Crystal; Symmetry; System; Method; Result
Pb4SnSe2Te3; Imm2; (010) surface plane, 12.6 Å slab; r2SCAN+rVV10; VBM depth below vacuum 4.5 eV
GeAl2O4; Ama2; neutral aluminum-on-germanium antisite defect, 42 atoms/cell; HSE; "mean outward displacement of first-shell atoms from the defect site 0.010 Å; greatest distance moved by any host atom 0.038 Å"